| Formula | Case | Method | Remark | Result |
|---|---|---|---|---|
| the reaction BH2N(CH3)2* → N(CH3)2* + BH2* on Mo(110) | - | harmonic transition-state theory on r²SCAN+rVV10//rev-vdW-DF2 | the same calculation in rev-vdW-DF2 missed its lab check on barriers | log10 k$_{fwd}$ (s⁻¹) at 200 °C 1.4; log10 k$_{fwd}$ (s⁻¹) at 300 °C 3.7; log10 k$_{fwd}$ (s⁻¹) at 400 °C 5.3; 300 °C reverse rate constant per site at unit coverages, log10(k/s⁻¹) 4.2; log10 of the reactive uptake coefficient per gas-surface collision at T = 300 °C 0.0 |
| reaction Ru(PhEt)(chd)* → Ru(cyclo[CH2CHCHCHCHCH])(PhEt)* + H* on Ru(0001) precovered with 10.1 H per nm² | 1.59 nm² cell, PhEt: ethylbenzene, chd: 1,3-cyclohexadiene | harmonic transition-state theory on r²SCAN+rVV10//rev-vdW-DF2 | the same calculation in rev-vdW-DF2 missed its lab check on clean surfaces' barriers; the search may have missed a lower arrangement of the layer; may be too fast, as any rise to the separated fragments isn't counted | log10 k$_{fwd}$ (s⁻¹) at 200 °C -0.1; log10 k$_{fwd}$ (s⁻¹) at 300 °C 2.2; log10 k$_{fwd}$ (s⁻¹) at 400 °C 3.8 |